First-principles data

Rb6Li2Ag4Bi3Sb [Cm]; DFT (PBEsol); effective mass of electrons: 0.28 m_e
Hg₂MgS₃ [Cmc2₁, #36]; r2SCAN meta-GGA; effective mass of electrons: 0.15 m_e
Ba4SnS5 [I4/m]; r2SCAN meta-GGA (remark: doubtful); effective mass of electrons: 0.30 m_e
GaInAl₄P₄As₂ [Cm, #8]; DFT (PBEsol); effective mass of electrons: 0.33 m_e
CsSnFBr2 [P21/m]; optB88-vdW; effective mass of electrons: 0.56 m_e
Na4TlI5 [Immm]; r2SCAN meta-GGA; effective mass of electrons: 0.91 m_e
K2LiRhF6 [Fm-3m]; HSE06 hybrid DFT; effective mass of electrons: 2.55 m_e
Ge₂BiSb₃Te₈ [Pm, #6]; optB88-vdW (remark: doubtful); effective mass of electrons: 0.19 m_e
BiSbIn6S12 [Pm]; DFT (PBEsol); effective mass of electrons: 0.38 m_e
YTeBr [Pmmn]; rVV10; effective mass of electrons: 1.00 m_e
AuCuSeS3 [P21/m]; HSE03+SOC; effective mass of electrons: 0.71 m_e
wurtzite AlAs; HISS; effective mass of electrons: 0.29 m_e; vs experiment: AlAs (F-43m): electron mass 0.71 m_e (density-of-states, X minimum)
Mg₅CaP₄ [P3̄m1, #164]; r²SCAN+D4; effective mass of electrons: 0.44 m_e
ReSeTe [P-1], sheet, 2 layers; rVV10; effective mass of electrons: 1.54 m_e
Mg₄SiGeO₈ [Pmc2₁, #26]; DFT (PBEsol); effective mass of electrons: 0.41 m_e
SnZrTi₂Pb₄O₁₂ [Fmm2, #42]; r2SCAN meta-GGA (remark: doubtful: two programs disagree under PBEsol); effective mass of electrons: 1.78 m_e
K2In2IBr5 [P1]; DFT-LDA (remark: doubtful); effective mass of electrons: 0.49 m_e
Mg₆TeSe₅ [C2/m, #12]; HSE06 hybrid DFT (remark: doubtful); effective mass of electrons: 0.27 m_e
CaNa₂Br₄ [C2/m, #12]; DFT (PBEsol); effective mass of electrons: 0.33 m_e
Zn₃S₂Te [P6₃mc, #186]; optPBE-vdW (remark: doubtful: the gap is so narrow that the bands may be inverted); effective mass of electrons: 0.11 m_e
Al₅As₄P [I4̄, #82]; MGGAC (remark: doubtful); effective mass of electrons: 0.33 m_e
Ge₂Sb₄STe₇ [Pm, #6]; rVV10 (remark: doubtful: the gap is so narrow that the bands may be inverted); effective mass of electrons: 0.18 m_e
ScSe2 [P-1], sheet, 2 layers; r2SCAN meta-GGA (remark: doubtful); effective mass of electrons: 0.90 m_e
TiTl₂Cl₂Br₄ [C2/m, #12]; vdW-DF2; effective mass of electrons: 1.81 m_e
Mg₆ZnBeS₈ [Amm2, #38]; DFT (PBEsol); effective mass of electrons: 0.25 m_e
half-Heusler ZrPdGe [F-43m]; LAK; effective mass of electrons: 0.76 m_e
Ac₂GeI₂ [C2/m, #12]; TASK (remark: doubtful); effective mass of electrons: 0.55 m_e
CdCl2 [R-3m]; PBEsol+D3(BJ); effective mass of electrons: 0.71 m_e
Rh₃Li₂NaS₆ [R3̄, #148]; DFT (PBEsol); effective mass of electrons: 0.38 m_e
Pb2GeBr6 [P-31m], sheet, 4 layers; r²SCAN+rVV10; effective mass of electrons: 0.34 m_e
CdHg2Te3 [Cmc21]; AK13; effective mass of electrons: 0.05 m_e
Fe₂SiGe₇As₃P₅ [P1, #1]; r2SCAN meta-GGA; effective mass of electrons: 0.37 m_e